When Na3BiCo2O6 (space group C2/m) is calculated with r2SCAN, the net spin moment is 0.50 Bohr magnetons per atom.